DFT results

With PET-OMat-S (machine-learned potential), we obtain for Ni₂Y₄SiGe₃ in Cm, monoclinic a Hill shear modulus of 55.66 GPa, a modulus of elasticity (Hill average) of 138.9 GPa, a largest normal-mode wavenumber at the simulation cell's Brillouin-zone center of 295.4 cm-1, an enthalpy of mixing ΔH_mix from the C2/m end members Y₂NiSi₂ and Y₂NiGe₂ of 6.673 meV atom⁻¹, a Poisson's ratio (Voigt–Reuss–Hill average) of 0.248 and a longitudinal acoustic velocity (polycrystalline average) of 5.236 km/s. Calculations on a (112̄0) slab of B₂NP in R3m, rhombohedral (4.4 Å thick layer) with r²SCAN yield a DOS near E_F (about ±0.2 eV) of 0.105 states/eV per atom.